formula  space group  theory  mean Bader basin volume (Sr) [Å³]  mean Bader basin volume (Ru) [Å³]  mean Bader basin volume (Ga) [Å³]
SrRu2Ga3  Cmcm  r2SCAN  19.6  20.7  17.3